r2SCAN run on ordered AuSb0.5As0.5 in #166 finished: average QTAIM atomic volume of Au = 22.3 Å3, average QTAIM atomic volume of Sb = 21.8 Å3, average QTAIM atomic volume of As = 18.6 Å3
r²SCAN+rVV10 run on C2HCuN4O2 in #19 finished: average QTAIM atomic volume of Cu = 15.1 Å3, average QTAIM atomic volume of C = 7.1 Å3, average QTAIM atomic volume of O = 16.0 Å3, average QTAIM atomic volume of N = 11.0 Å3, average QTAIM atomic volume of H = 5.4 Å3
r2SCAN run on YbPd2SiP in #107 finished: average QTAIM atomic volume of Yb = 15.2 Å3, average QTAIM atomic volume of Pd = 17.8 Å3, average QTAIM atomic volume of Si = 12.6 Å3, average QTAIM atomic volume of P = 19.6 Å3
r²SCAN+rVV10 run on C26H10F8 in #2 finished: average QTAIM atomic volume of C = 9.3 Å3, average QTAIM atomic volume of H = 7.0 Å3, average QTAIM atomic volume of F = 15.6 Å3
r²SCAN+U+rVV10 run on Rb4FeTeCl12 in P4/mmm finished: average QTAIM atomic volume of Rb = 26.9 Å3, average QTAIM atomic volume of Fe = 9.0 Å3, average QTAIM atomic volume of Te = 15.4 Å3, average QTAIM atomic volume of Cl = 30.0 Å3
r²SCAN+U run on MgFe2SnO6 in #146 finished: average QTAIM atomic volume of Mg = 4.7 Å3, average QTAIM atomic volume of Fe = 7.8 Å3, average QTAIM atomic volume of Sn = 10.0 Å3, average QTAIM atomic volume of O = 12.8 Å3
r2SCAN run on Fe5Al4Si in #123 finished: average QTAIM atomic volume of Fe = 16.3 Å3, average QTAIM atomic volume of Al = 6.9 Å3, average QTAIM atomic volume of Si = 10.4 Å3
r2SCAN run on Sr2Mg15In2 in #166 finished: average QTAIM atomic volume of Sr = 23.5 Å3, average QTAIM atomic volume of Mg = 16.3 Å3, average QTAIM atomic volume of In = 42.7 Å3